Calculations on a (110)-oriented surface of alpha-ThSi2-type SrSi₂ (7.9 Å film) with PBE+D4 yield a mean density of states in a window of roughly ±0.2 eV centred on EF of 0.489 states/eV per atom.
With rSCAN, we obtain for a substitutional nitrogen impurity at the carbon site (NC) (4-fold site) in InAl₃C₃ in P-6m2 (16.7% N) a mean density of states in a window of roughly ±0.4 eV centred on EF of 0.207 states/eV per atom.
Calculations on a (001)-oriented surface of rocksalt PbSe in Fm-3m (6.2 Å film) with HSE yield a theoretical bandgap energy of 1.95 eV. Experimentally, bulk PbSe (cubic, Fm-3m) has a band gap of 0.27 eV (300 K).
Calculations on NaYSeS in Cm with r²SCAN yield a static dielectric constant of 12.7.
Calculations on Si₅C in Imm2 with MACE-MPA-0 (machine-learned potential) (remark: doubtful: it relaxed to a cell whose proportions differ from the given one's by over 8%) yield a volume per atom of 16.3 Å3/atom.
Calculations on a (0001)-oriented surface of W₄Mo in R-3m (4.5 Å film) with r²SCAN yield a work function of 3.95 eV.
Calculations on a neutral Bi vacancy in GeBiSbTe4 in R3m (28-atom cell) with rev-vdW-DF2 yield a theoretical energy gap between occupied and unoccupied states of 0.000 eV and a theoretical max. energy gap near EF of 0.207 eV. Measurements on undoped GeBiSbTe4 (trigonal, R-3m) find a band gap of 0.2 eV.
With GGA-PBEsol, we obtain for Ta₃SiC₄ in P-43m an a-axis lattice constant of 4.705 Å.
With GGA-PBEsol, we obtain for Hf3ZrSi4C8 in Cm an effective mass of electrons of 0.62 mₑ.
Calculations on the (001) surface of Sc5N4P in I4/m (9.5 Å film) with GGA-PBE yield a surface energy per unit area of 0.61 J/m^2.
Calculations on AlInGa₆P₂As₆ in Cm with PET-OMat-S (machine-learned potential) yield a formation energy from the elements of -0.34 eV atom⁻¹.
Calculations on K2PbP3 in R-3m with WC (remark: doubtful: it includes the strain energy of another functional's geometry) yield a formation energy from the elements of 0.00 eV atom⁻¹.
Calculations on a neutral O vacancy (5-fold site) in K3NbO8 in I-42m (24-atom cell, from the pure elements) with AM05 (remark: doubtful: it includes the strain energy of another functional's geometry) yield a formation enthalpy of -0.03 eV.
Calculations on BaZrTe₆ in Amm2 with PET-OMat-S (machine-learned potential) (remark: doubtful: it includes the strain energy of another functional's geometry) yield a formation energy from the elements of -0.67 eV atom⁻¹.
With GGA-PBEsol, we obtain for HfTi₂NbN₄ in P-1 a mean density of states in a window of roughly ±0.4 eV centred on EF of 0.387 states/eV per atom.
Calculations on Cl substituting for O (site 6 of 9) in rhombohedral Ca3SiO5 in R3m (1 in 15) with GGA-PBEsol yield a substitution energy of 4.80 eV.
With GGA-PBEsol, we obtain for a (001)-oriented surface of PbCl2-type ThS₂ (4.3 Å film) an average nearest-neighbor distance of 2.760 Å, a slab thickness between the outermost nuclei of 2.690 Å and a minimum nearest-neighbour distance of 2.760 Å.
Calculations on a (010)-oriented surface of Ag₃SnP₇ in P2₁/m (5.5 Å film) with MACE-MPA-0 (machine-learned potential) yield a surface energy per unit area of 0.52 J/m^2.
With PBE+D3(BJ), we obtain for Mo₄S₅Se₃ in Pm a formation energy from the elements of -0.89 eV atom⁻¹.
Calculations on the (100) surface of MnP-type IrSi in Pnma (11.1 Å film) with GGA-PBE yield a mean density of states in a window of roughly ±0.2 eV centred on EF of 0.631 states/eV per atom.
With GGA-PBE, we obtain for Li5Zn in P-62m (remark: doubtful: the cell and its end members may not have kept one structure) a mixing enthalpy (reference states: Li and Zn, both in space group P63/mmc) of -69.80 meV atom⁻¹.
Calculations on neutral magnesium on the selenium site (MgSe) in kieserite-type MgH₂SeO₅ in C2/c (36-atom cell) with GGA-PBE yield a net spin magnetization integrated over the cell of 4 μ_B and a maximum site-projected spin moment of 0.749 μ_B.
With GGA-PBEsol, we obtain for NaLi₃Nb₄N₈ in R-3m an effective mass of electrons of 0.55 mₑ.
Calculations on A15 Ti₃Sb with SCAN yield a mean density of states in a window of roughly ±0.4 eV centred on EF of 1.383 states/eV per atom.